Calculated properties

When an isolated Au adatom at the A step of stepped Al(111) (square microfacet) is calculated with GGA-PBEsol (remark: the same calculation in r2SCAN+rVV10 missed its lab check on barriers), the hopping barrier on the upper terrace is 0.103 eV, the hopping barrier along the step's foot is 0.483 eV, the barrier for descending the step by a hop, from its upper edge is 0.289 eV, the Ehrlich-Schwoebel barrier by a hop (descent saddle less terrace saddle) is 0.142 eV, the barrier for descending the step by exchange, from its upper edge is 0.003 eV and the Ehrlich-Schwoebel barrier by exchange (descent saddle less terrace saddle) is -0.144 eV.
When an Rh monomer at an A step, the kind with square microfacets, on Rh(111) is calculated with RPBE (remark: the same calculation in r2SCAN+rVV10 missed its lab check on barriers), the hopping barrier on the upper terrace is 0.150 eV, the hopping barrier along the step's foot is 0.677 eV, the barrier for descending the step by a hop, from its upper edge is 0.606 eV, the Ehrlich-Schwoebel barrier by a hop (descent saddle less terrace saddle) is 0.425 eV, the barrier for descending the step by exchange, from its upper edge is 0.423 eV and the Ehrlich-Schwoebel barrier by exchange (descent saddle less terrace saddle) is 0.243 eV.